First-principles data

When the (011) monoclinic SrMg$_9$Ag$_3$ surface (#12) is calculated with r2SCAN, the work function φ is 3.66 eV.

We ran r2SCAN on the (10$\bar{1}$3) trigonal SrZn$_2$Sb$_2$ surface (#164) and found that its surface energy γ is 0.47 J/m².

We ran RPBE on the (0001) surface of Hf2InC MAX phase (P63/mmc) and found that its RPBE molecular adsorption energy of N$_2$ is -2.03 eV.

When the (130) orthorhombic LaGeBi surface (#63) is calculated with r2SCAN (remark: on (130), with the saddle 0.03 eV below the gas), the energy barrier for dissociating gaseous H$_2$ on the surface (r²SCAN) is 0 eV.

When Tb10Si3Sb3 (P-62m) is calculated with r2SCAN+rVV10 (remark: 4f moments left out), the magnetic moment per atom is 0.00 μB/atom.

We ran r2SCAN+U on CaMnGeO4 (Pnma) and found that its ΔE$_f$ is -2.46 eV atom⁻¹.

We ran r2SCAN+rVV10 on tetragonal PrBi$_2$AuO$_4$ (#123) and found that its cell volume per atom is 17.4 A^3/atom.

When Ti3MoC3 (Cmcm) (element: O) is calculated with the filling of voids (a learned potential's choice of filling), the incorporated O content x (atoms/f.u.) is 1.

We ran r2SCAN+rVV10 on orthorhombic BaAg$_3$Te$_3$ (#71) and found that its magnetic moment per atom is 0.00 μB/atom.

We ran r2SCAN on monoclinic InTa$_3$O$_9$ (#11) and found that its cell volume per atom is 12.1 A^3/atom.

When the (110) orthorhombic HfVW surface (#74) is calculated with r2SCAN, the work function φ is 3.68 eV.

When a substitutional sodium impurity at the barium site in orthorhombic Ba$_3$ScBi$_3$ (#64) is calculated with the study of a defect (r2SCAN+rVV10, against HSE06's band edges, with one trapped carrier's self-interaction removed), the formation energy of the defect with the Fermi level at mid-gap, under growth conditions that favour it is 0.76 eV and the mid-gap defect formation energy minimised over sites and allowed chemical potentials is 0.76 eV.

When orthorhombic LaRu$_2$B$_2$ (#70) is calculated with r2SCAN, the ρ is 7.97 g/cc, the E$_{compound}$ − E$_{competing}$ phases is -65 meV atom⁻¹, the energy of cohesion is 6.36 eV atom⁻¹ and the N(E$_F$) is 0.38 per eV per atom.

We ran HSE06 on a neutral selenium vacancy defect in orthorhombic BaCaCdSe$_3$ (#63) and found that its net magnetic moment of the vacancy supercell relative to the pristine supercell is 0.00 Bohr magnetons.

We ran r2SCAN on a neutral zinc vacancy defect in rhombohedral Sr$_2$RhZn (#160) (Zn-rich) and found that its defect formation enthalpy ΔH$_f$ is 1.41 eV.

When Sr24FeIr7O48 (P-1) is calculated with HSE06, the calculated band gap is 0.28 eV.

We ran RPBE on the (110) tetragonal iron monoaluminide surface (#123) (remark: on (110), C next to Al, H to Fe) and found that its DFT-RPBE energy of side-by-side CH$_4$ dissociation products is 0.76 eV.

When tellurobismuthite (bismuth telluride) (scheme: MBD-FI, parts: layers) is calculated with HSE06+TS, the E$_{exf}$ (HSE06+TS) is 15.6 meV Å⁻².

When the (112) surface of Mg5GaSn (P4/mmm) is calculated with r2SCAN (remark: on (112), next to Ga and Mg), the energy barrier for dissociating gaseous H$_2$ on the surface (r²SCAN) is 0.734 eV, the r2SCAN dissociative adsorption energy of H$_2$ (adjacent fragments) is -0.30 eV and the r2SCAN saddle-point energy for H$_2$ dissociation is 0.73 eV.

We ran r2SCAN on the (10-17) surface of Co3Os4 (R-3m) and found that its work function φ is 5.00 eV.

When wurtzite GaP (P63mc) is calculated with r2SCAN+rVV10, averaged at 300 K, the avg. m$_h$* is 0.61 m_0. Experiment gives GaP (F-43m) a hole mass of 0.6 m_e (single value).

We ran the study of a defect (r2SCAN, against HSE06's band edges, with one trapped carrier's self-interaction removed) on a substitutional yttrium impurity at the tellurium site in monoclinic TeSO$_4$ (#9) and found that its formation energy of the defect with the Fermi level at mid-gap, under growth conditions that favour it is 1.64 eV.

We ran r2SCAN on monoclinic La$_5$In$_2$ (#15) and found that its incompressibility is 36 GPa.

When the (210) surface of Sc3PN (Pnma) is calculated with r2SCAN, the surface energy γ is 1.66 J/m².

We ran r2SCAN on Pd2Tl (Pnma) and found that its ρ is 13.27 g/cc, its E$_{compound}$ − E$_{competing}$ phases is 23 meV atom⁻¹, its energy of cohesion is 3.66 eV atom⁻¹ and its N(E$_F$) is 0.42 per eV per atom.

We ran r2SCAN+rVV10 on Sc2SeS2 (Immm) and found that its cell volume per atom is 22.5 A^3/atom.

We ran RPBE on the (100) cubic mercury telluride surface (#216) (remark: relaxed again to a volume 9% larger than its try's) and found that its DFT-RPBE adsorption energy E$_{ads}$ of O is 2.102 eV, its RPBE-calculated adsorption energy E$_{ads}$ for OOH is 4.97 eV and its relative adsorption energy E$_{ad}$(O) − E$_{ad}$(OOH) at the RPBE level is -2.87 eV.

We ran r2SCAN on orthorhombic TiSnO$_4$ (#65) and found that its depth of the electron polaron state below the conduction band minimum is 1.00 eV, its self-trapping energy of the electron polaron is 0.20 eV and its electron self-trapping energy at a metal or metalloid site is 0.20 eV.

When the (10$\bar{1}$1) hexagonal ScV$_6$Ge$_6$ surface (#191) is calculated with r2SCAN, the surface energy γ is 1.97 J/m².

When triclinic Sr$_3$Ge$_2$B$_6$O$_{16}$ (#2) is calculated with r2SCAN, the calculated band gap is 5.28 eV.

We ran r2SCAN on rock salt lead polonide and found that its ΔE$_f$ is -0.36 eV atom⁻¹.

We ran r2SCAN+rVV10 on Ag2InGaTe2Se2 (C2) and found that its magnetic moment per atom is 0.00 μB/atom.